## m-HfO2(-111) with surface chlorine in both bridging (6.9 nm⁻²) and terminal (2.3 nm⁻²) positions, MoO2Cl2 adsorbed, 1.31 nm² supercell
r²SCAN+rVV10 results
remark: not checked against measurements; includes the strain of a crowded layer
adsorption energy for molecular (undissociated) adsorption, negative if favorable: -0.47 eV

## O-terminated TiN(111) (a complete O layer on the sites of the next N layer, H on a third of the O) carrying the product of O-H* + MoO2Br2 → O-MoO2Br* + HBr, H2 adsorbed, 0.93 nm² supercell
optB88-vdW//r²SCAN+rVV10 results
remark: not checked against measurements; the reference surface relaxed to a lower form
adsorption energy for molecular (undissociated) adsorption, negative if favorable: -0.10 eV

## bare W(110), HfCl4 adsorbed on a full inhibitor layer of phenol (bound by phenol → C6H5O* + ½ H2; 2.7 per nm²), less one molecule per cell,, 1.48 nm² cell
r²SCAN+rVV10 results
remark: not checked against measurements
adsorption energy for molecular (undissociated) adsorption, negative if favorable: -2.73 eV

## clean Ru(0001) surface, reaction Hf(NMe2)4 → C8H23HfN4* + H* (by C-H scission; Hf(NMe2)4 = tetrakis(dimethylamido)hafnium) at a full inhibitor layer of p-toluidine (bound by toluidine → C7H8N* + ½ H2; 1.9 per nm²), less one molecule per cell,, 1.57 nm² supercell
r²SCAN+rVV10 results
reacting C···H separation at the transition state: 1.47 Å
reacting H···Ru separation at the transition state: 1.69 Å
reacting C···Ru separation at the transition state: 2.28 Å

## clean Cu(100) surface, reaction Hf(NMe2)4 → C8H23HfN4* + H* (by C-H scission; Hf(NMe2)4 = tetrakis(dimethylamido)hafnium) at a full inhibitor layer of butanethiol (bound by BuSH → C4H9S* + ½ H2; 5.9 per nm²), less one molecule per cell,, cell footprint 1.01 nm², gas pressure set to 10 Pa
transition-state theory on rev-vdW-DF2//r²SCAN+rVV10 results
remark: not checked against measurements; a higher saddle may lie on the way; the reference layer relaxed to a lower form; with estimated vibrations
Arrhenius activation energy at 250 °C, relative to the adsorbed state: 2.91 eV
log10 of the forward rate constant from the adsorbed state (s⁻¹) at 250 °C: -18.1
log10 of the reactive uptake coefficient at 250 °C: -32.4

## amorphous SiO2 with 4.1 OH/nm², reaction [C6H6O3P]* + Ru(tmm)(CO)3 → [C6H6O3P]Ru(tmm)(CO)2* + CO (Ru(tmm)(CO)3 = tricarbonyl(trimethylenemethane)ruthenium) at a full inhibitor layer of phenylphosphonic acid (bound by PhPO3H2 + OH* → PC6H6O3* + H2O; 3.4 per nm²), less one molecule per cell,, 1.45 nm² supercell
ωB97M-V//r²SCAN+rVV10 results
remark: not checked against measurements; one patch of a glass that a learned potential made; the slab has a lower form
adsorbed-product state energy with respect to the isolated reactants: 0.04 eV
ΔE_rxn (separated reactants → separated products): 0.22 eV